Simulation summary

## InBr₂ in Pnna, no. 52
hybrid DFT (HSE06) results
calculated minimum direct energy gap: 2.80 eV

## CsSbF₆ in R-3m, no. 166
DFT (r2SCAN) results
calculated minimum direct energy gap: 6.32 eV

## cubic spinel Zn₂GeO₄ in Fd-3m, no. 227
hybrid DFT (HSE06) results
calculated minimum direct energy gap: 3.48 eV
ρ_calc: 6.12 g/cm3
energy above the lowest-energy combination of other phases: 80 meV atom⁻¹
experimental value: Zn2GeO4 (hexagonal, R-3): density = 4.82 g/cm³; Zn2GeO4 (willemite, R-3): band gap = 4.6 eV

## K2NiF4-type ZrBa₂O₄
DFT (r2SCAN) results
calculated minimum direct energy gap: 3.77 eV

## LiKBr₂ in R-3m, no. 166
hybrid DFT (HSE06) results
calculated minimum direct energy gap: 5.67 eV

## AlYN₂ in P3m1, no. 156
hybrid DFT (HSE06) results
calculated minimum direct energy gap: 4.01 eV

## cotunnite-type ThS₂
hybrid DFT (HSE06) results
calculated minimum direct energy gap: 1.77 eV
ρ_calc: 7.35 g/cm3
energy above the lowest-energy combination of other phases: 16 meV atom⁻¹
experimental value: density = 7.3 g/cm³ (pycnometry)

## CsAsF₄ in P2₁, no. 4
hybrid DFT (HSE06) results
calculated minimum direct energy gap: 6.23 eV

## BPO₄ in Pa-3, no. 205
hybrid DFT (HSE06) results
calculated minimum direct energy gap: 9.20 eV

## AcSeI in P4/nmm, no. 129
hybrid DFT (HSE06) results
calculated minimum direct energy gap: 3.14 eV

## InCuCs₂Cl₆ in R3m, no. 160
hybrid DFT (HSE06) results
calculated minimum direct energy gap: 2.50 eV

## cubic perovskite MgKF₃
hybrid DFT (HSE06) results
calculated minimum direct energy gap: 10.02 eV

## Li2Mg4O5 in P-3m1
hybrid DFT (HSE06) results
calculated minimum direct energy gap: 6.57 eV
ρ_calc: 3.26 g/cm3
energy above the lowest-energy combination of other phases: 19 meV atom⁻¹

## Na₂SiO₃ in Cmc2₁, no. 36
hybrid DFT (HSE06) results
calculated minimum direct energy gap: 6.06 eV

## Mo₂ZnLi₂N₄ in P-3m1, no. 164
DFT (r2SCAN) results
calculated minimum direct energy gap: 1.78 eV

## KBr₃ in Pnnm, no. 58
hybrid DFT (HSE06) results
calculated minimum direct energy gap: 3.41 eV